DFT results

We ran optB88-vdW on monoclinic Hf<sub>3</sub>TiGe<sub>7</sub>TcF<sub>32</sub> (#8) and found that its theoretical energy band gap is 1.15 eV.

When rhombohedral TiAlLaSrO<sub>6</sub> (#146) is calculated with HSE06 hybrid DFT, the theoretical energy band gap is 4.70 eV.